{"compound": "Ba2TiSe4", "space_group": "I4/mmm, no. 139", "method": "r²SCAN", "density of states N(E) averaged over approximately E_F ± 0.2 eV [states/eV per atom]": 0.069}
{"compound": "Sc5AlN6", "space_group": "Cmmm, no. 65", "method": "MS1", "calculated widest band gap in the vicinity of the Fermi level [eV]": 0.630, "calculated HOMO-LUMO gap [eV]": 0.630}
{"compound": "MgZr4Cu", "space_group": "P4/mmm", "system": "(110) surface, 8.8 Å film", "method": "r²SCAN", "remark": "doubtful: the average over energy may be far from the value at the Fermi level itself, and can even change the other way", "density of states N(E) averaged over approximately E_F ± 0.2 eV [states/eV per atom]": 1.024}
{"compound": "AgCuAl2S4", "space_group": "I-42m, no. 121", "system": "cobalt substitutional on aluminum (Co_Al), substituted fraction x = 1/8", "method": "GGA-PBEsol", "ΔE_sub [eV]": 2.50}
{"compound": "(10-10) TiFeP surface", "space_group": "P-62m, no. 189", "system": "d_slab = 5.1 Å", "method": "GGA-PBEsol", "calculated electronic band gap [eV]": 0.00}
{"compound": "Lu2TaNbO8", "space_group": "P2, no. 3", "method": "MACE-MPA-0 (machine-learned potential)", "bulk elastic modulus [GPa]": 112}
{"compound": "NiAs-type TiSe", "space_group": "P63/mmc, no. 194", "system": "scandium substitutional on titanium (Sc_Ti), substituted fraction x = 1/18", "method": "PBEsol+DMFT", "largest paramagnetic-state d-shell local moment at long times [μ_B]": 0.337, "largest equal-time local magnetic moment of any d shell [μ_B]": 1.681}
{"compound": "Ag25Ge2", "space_group": "R-3m", "system": "far pair", "method": "PET-OMat-S (machine-learned potential)", "pairwise interaction energy ΔE_int (positive = repulsive) [eV]": 0.081}
{"compound": "Cd3Se2Te", "space_group": "Fdd2", "system": "(010) surface, 19.8 Å film", "method": "GGA-PBEsol", "electron affinity [eV]": 4.59}
{"compound": "Fe7Co2", "space_group": "P-3m1", "system": "(10-10) surface, 3.4 Å film", "method": "DFT-LDA", "remark": "doubtful: it includes the strain energy of another functional's geometry", "γ_surf [J/m²]": 3.89}
{"compound": "CrB2", "space_group": "R-3m", "system": "(11-20) surface, 5.8 Å film", "method": "GGA-PBEsol", "E_vac − E_F [eV]": 5.10, "experiment": "CrB2 (hexagonal, P6/mmm): work function = 3.4 eV"}
{"compound": "Ti5MoCu2", "space_group": "I4/mmm", "method": "PET-MAD-S 1.6 (machine-learned potential)", "bulk elastic modulus [GPa]": 124}